| Formula | Method | Remark | Static dielectric constant ε_0 |
|---|---|---|---|
| As0.08Se0.92 glass | r2SCAN meta-GGA | a learned potential made the glass | 9.145 |
| silicon strontium oxynitride glass (Sr/(Si+Sr) = 0.38, N/(N+O) = 0.37) | r2SCAN meta-GGA | a learned potential made the glass | 11.192 |
| As0.45Te0.32Se0.23 glass | r2SCAN meta-GGA | a learned potential made the glass | 17.041 |
| Hf0.82Mg0.13La0.05O1.85 glass | r2SCAN meta-GGA | a learned potential made the glass | 18.899 |
| Sn0.51Ga0.35W0.14O1.965 glass | r2SCAN meta-GGA | a learned potential made the glass | 13.391 |
| amorphous Si21In11Te68 | r2SCAN meta-GGA | a learned potential made the glass | 14.627 |
| silicon aluminum oxynitride glass (Al/(Si+Al) = 0.41, N/(N+O) = 0.38) | r2SCAN meta-GGA | a learned potential made the glass | 7.888 |
| amorphous Si26.7Y5.9La2.1O65.3 | r2SCAN meta-GGA | a learned potential made the glass | 7.111 |
| amorphous Hf50Si23Lu14Al13 oxide | r2SCAN meta-GGA | a learned potential made the glass | 12.117 |
| Sn0.67In0.22Ga0.11Ox glass | r2SCAN meta-GGA | a learned potential made the glass | 15.592 |
| Si0.36Al0.28Sr0.2B0.16O1.58 glass | r2SCAN meta-GGA | a learned potential made the glass | 6.926 |
| amorphous Ge27Sb25S24Se24 | r2SCAN meta-GGA | a learned potential made the glass | 20.284 |
| amorphous Ge14As12Se74 | r2SCAN meta-GGA | a learned potential made the glass | 7.861 |
| Pb0.48Te0.52O1.52 glass | r2SCAN meta-GGA | a learned potential made the glass | 19.785 |
| Ge0.34Te0.11S0.55 glass | r2SCAN meta-GGA | a learned potential made the glass | 8.659 |
| Hf0.31Al0.28Ta0.21Si0.2O1.965 glass | r2SCAN meta-GGA | a learned potential made the glass | 10.993 |